DFT results

According to PET-OMat-S (machine-learned potential), TaCoIr2 in I-4m2 has an energy of formation of -0.4 eV per atom.
At the DFT (PBEsol) level, YZn2 in Imma shows a transverse speed of sound in a polycrystal of 2.599 km/s and an elastic Debye temperature of 321.7 K.
At the hybrid DFT (HSE06) level, TiRuRhGe in F-43m shows a theoretical band gap of 0.0 eV.
According to HSE06+BSE, CaIrO3-type magnesium metasilicate has a refractive index at 589 nm with excitons of 1.856. In the lab, MgSiO3 (clinoenstatite) shows a refractive index of 1.66 (at 589 nm, single value).
According to rVV10, TaMo2S5Se in P3m1 has a volume of 19 Å³ per atom.
At the DFT (PBEsol) level, Ti6Nb4CoPd in I4/mmm (+1.5% biaxial strain in the (110) plane) shows a density of states within about 0.4 eV of the Fermi level of 1.267 states/eV per atom and a mean in-plane stress, positive in tension of 1.704 GPa.
At the mBEEF level, MoVC in I-42d (on the lattice of TiVC) shows a theoretical band gap of 0.0 eV. When unstrained MoVC (hexagonal) is measured, the band gap is 0 eV (a metal, no gap).
At the rVV10 level, GaAl3N3As in Cm (at 8 GPa) shows a density of states within about 0.2 eV of the Fermi level of 0.075 states/eV per atom.
According to PET-OMAD-S (machine-learned potential), AlZr2Au3 in P4/mmm has an energy of formation of -0.5 eV per atom.
At the DFT (LDA) level, CsLaTe2 in P63/mmc shows a volume of 40 Å³ per atom.
According to r²SCAN+rVV10, GaAlBiSb in Cc has a volume of 30 Å³ per atom.
At the HSE06+BSE level, PB3O6 in C2 shows a binding energy of the lowest direct exciton of 1.091 eV, an energy of the lowest bright exciton of 5.087 eV and a refractive index at 589 nm with excitons of 1.879.